DFT results

Formula & System & Method & Remark & Result \\
\hline
amorphous oxide with a metal composition of In:Ga:Zn = 10:1:1 & O atom (bonded to 4 In; 3.25 Å from the defect) at an O vacancy (charge 0; the missing O was bonded to 3 In; nearest metals In at 1.9 Å, In at 2.0 Å, In at 2.3 Å, In at 3.5 Å and In at 3.8 Å) & r2SCAN & such values missed their lab check; a learned potential made the glass; it may ionize in a larger cell & ¹⁷O quadrupole coupling constant (C_Q) 3.08 MHz; η$_Q$ 0.32 \\
amorphous oxide with a metal composition of In:Ga:Zn = 2:1:1 & O atom (bonded to 2 In and 1 Zn at 1.91 to 2.11 Å), no defects, quench #2 & r2SCAN with semicore states & such values missed their lab check; a learned potential made the glass & ¹⁷O quadrupole coupling constant (C_Q) 4.39 MHz \\